{"compound": "gamma'-MoC", "space_group": "P63/mmc", "system": "Ti dopant on a Mo site (Ti_Mo) (site 1 of 2), 1 in 16", "method": "r²SCAN", "density of states N(E) averaged over approximately EF ± 0.4 eV [states/eV per atom]": 0.485}
{"compound": "Au5Ag2", "space_group": "C2/c", "method": "SG4", "density of states N(E) averaged over approximately EF ± 0.4 eV [states/eV per atom]": 0.285}
{"compound": "orthorhombic SrLaTi2O6", "space_group": "Pmn21", "system": "neutral La antisite on the Sr site (La_Sr), 40-atom cell", "method": "OFR2", "density of states N(E) averaged over approximately EF ± 0.4 eV [states/eV per atom]": 0.339}
{"compound": "trigonal PtTe2", "space_group": "P-3m1", "system": "Ru dopant on a Pt site (Ru_Pt), 1 in 9", "method": "r2SCAN-L", "density of states N(E) averaged over approximately EF ± 0.4 eV [states/eV per atom]": 0.337}
{"compound": "tetragonal Co2ZrSi2", "space_group": "I4/mmm", "method": "vdW-DF2", "density of states N(E) averaged over approximately EF ± 0.4 eV [states/eV per atom]": 0.575}
{"compound": "tetragonal Y2NbFeSi2", "space_group": "P-4m2", "method": "MS1", "density of states N(E) averaged over approximately EF ± 0.4 eV [states/eV per atom]": 0.717, "spin polarization ratio near the Fermi energy [%]": 2.19, "largest local magnetic moment (spin contribution) [μB]": 2.467}
{"compound": "Ta2Si", "space_group": "I4/mcm", "system": "Be substituting for Si, 25% Be", "method": "r²SCAN", "density of states N(E) averaged over approximately EF ± 0.4 eV [states/eV per atom]": 0.465}
{"compound": "monoclinic Be6Nb8V", "space_group": "Pm", "system": "far pair", "method": "r²SCAN", "density of states N(E) averaged over approximately EF ± 0.4 eV [states/eV per atom]": 0.922, "defect–defect interaction energy (negative if attractive) [eV]": 0.245}
{"compound": "hexagonal Ru2B3", "space_group": "P63/mmc", "system": "Zr dopant on a Ru site (Zr_Ru), 1 in 16", "method": "r2SCAN+rVV10", "density of states N(E) averaged over approximately EF ± 0.4 eV [states/eV per atom]": 0.220}
{"compound": "Y4AuAl3", "space_group": "P4/mmm", "method": "r²SCAN", "density of states N(E) averaged over approximately EF ± 0.4 eV [states/eV per atom]": 0.523}
{"compound": "monoclinic Ti4PdS8", "space_group": "C2/m", "system": "Cl dopant on a S site (Cl_S) (site 1 of 3), 1 in 16", "method": "HSE06", "density of states N(E) averaged over approximately EF ± 0.4 eV [states/eV per atom]": 0.278}
{"compound": "perovskite Ti3AlC", "method": "r²SCAN", "density of states N(E) averaged over approximately EF ± 0.4 eV [states/eV per atom]": 0.637}